Task: estimate the DFT-r2SCAN result for substitutional Er on the Hf site in monoclinic HfO2 (P21/c, #14) (charge state -1).
Answer: on-site IFC of Er (softest axis) 18.3 eV/Å², on-site force constant of Er along the intermediate principal axis 20.5 eV/Å² and on-site spring constant k_max of erbium in the direction of greatest stiffness 21.4 eV/Å²